Simulation summary

1. Hf4 Mo1 Zn3 in P4/mmm, No. 123: DFT (r2SCAN) total DOS at the Fermi energy calculated with SOC 0.52 per eV per atom
2. Ti5Ir6In in Cmmm: DFT (r2SCAN) total DOS at the Fermi energy calculated with SOC 0.57 per eV per atom
3. Ga3 La4 Sn1 in Pmm2, No. 25: DFT (r2SCAN) total DOS at the Fermi energy calculated with SOC 0.61 per eV per atom
4. Hf1 Ir2 La1 Ta1 in I-4m2, No. 119: DFT (r2SCAN) total DOS at the Fermi energy calculated with SOC 0.58 per eV per atom, cohesive energy Ec including the spin-orbit interaction 6.85 eV atom⁻¹
5. Ag2 Pu1 S3 in Immm, No. 71: DFT (r2SCAN) total DOS at the Fermi energy calculated with SOC 0.51 per eV per atom
6. Hf1 Zn3 in Cmcm, No. 63: DFT (r2SCAN) total DOS at the Fermi energy calculated with SOC 0.34 per eV per atom, cohesive energy Ec including the spin-orbit interaction 2.84 eV atom⁻¹
7. Co5 Ni1 Pt6 in Immm, No. 71: DFT (r2SCAN) total DOS at the Fermi energy calculated with SOC 0.72 per eV per atom, cohesive energy Ec including the spin-orbit interaction 5.01 eV atom⁻¹
8. Al3 Au1 Y2 Zn4 in P-4m2, No. 115: DFT (r2SCAN) total DOS at the Fermi energy calculated with SOC 0.35 per eV per atom
9. LaNiAuSn2 in P4/nmm: DFT (r2SCAN) total DOS at the Fermi energy calculated with SOC 0.37 per eV per atom
10. Bi2 Sb1 Y4 in I-42d, No. 122: r2SCAN+rVV10 total DOS at the Fermi energy calculated with SOC 0.41 per eV per atom
11. Sr2Ag2BiAs in P-6m2: r2SCAN+rVV10 total DOS at the Fermi energy calculated with SOC 0.015 per eV per atom
12. MnHf3N4 in I4/mmm: DFT (r2SCAN) total DOS at the Fermi energy calculated with SOC 0.21 per eV per atom, cohesive energy Ec including the spin-orbit interaction 6.67 eV atom⁻¹